Computed values

1. CrMoPd₈ (P4/m, tetragonal): PET-OMat-S (machine-learned potential) (remark: not the ground state) elastic constant C44 101.6 GPa, Poisson's ratio (Hill average) 0.311, longitudinal speed of sound in a polycrystal 4.836 km/s, transverse speed of sound in a polycrystal 2.535 km/s, elastic Debye temperature 341.7 K
2. Pd₃PtGe₄ (Pm, monoclinic): HSE12s+SOC density of states within about 0.2 eV of the Fermi level 0.248 states/eV per atom